First-principles data

Calculations on the band of the O-H stretch of weakly hydrogen-bonded OH bonded to Si (the higher in wavenumber of 2 such; 2 modes per cell) at the reacting site before the step Ru(chd)(CO)3 → Ru(chd)(CO)2* + CO (chd = 1,3-cyclohexadiene) on α-cristobalite SiO2(101) with 4.9 single silanols per nm² (1.6 nm² cell) with r²SCAN+rVV10 (remark: such values missed their lab check in r2SCAN+rVV10) yield an intensity-weighted ⟨ν̃_harm⟩ of 3773 1/cm and a harmonic frequency with H replaced by D of 2748 1/cm.